Simulation summary

Crystal & Symmetry & Case & Functional & Remark & Result \\
\hline
SrNiSe3 & P63mc & - & OFR2 & - & computed energy band gap 0.00 eV \\
Ge$_{4}$NbTa$_{2}$Ti$_{3}$ & Amm2, No. 38 & -2% equibiaxial strain in (001) & SOGGA & - & computed energy band gap 0.00 eV \\
HfMnPd & I4mm, No. 107 & - & TM & doubtful: it includes the strain energy of another functional's geometry & E$_{f}$ -0.32 eV per atom \\
Ge$_{2}$NiPd$_{2}$Pt & P$\bar{4}$m2, No. 115 & - & HSE06 & - & D(E) averaged from about 0.2 eV below to about 0.2 eV above E$_{F}$ 0.132 states/eV per atom \\
Mg4ZnSeTe4 & Cm & - & r²SCAN & - & volume 31.1 Å³/atom \\
CoGa$_{8}$Lu$_{2}$ & P4/mmm, No. 123 & - & r²SCAN & - & D(E) averaged from about 0.4 eV below to about 0.4 eV above E$_{F}$ 0.317 states/eV per atom \\
Mo$_{10}$W & C2/m, No. 12 & - & r²SCAN & - & lattice constant a 9.957 Å; lattice constant b 3.157 Å; c-axis lattice parameter 11.36 Å; ρ$_{calc}$ 11.02 g cm⁻³; avg. NN distance r$_{NN}$ 2.728 Å; cell angle beta (conventional cell) 105.2 degrees \\
HfSnPtTe6 & P3m1 & - & r2SCAN+D3(BJ) & - & ρ$_{calc}$ 7.899 g cm⁻³; avg. NN distance r$_{NN}$ 2.840 Å; lattice constant a 4.050 Å; c-axis lattice parameter 18.62 Å; mean Te-site bond distance (CN = 3) 2.842 Å \\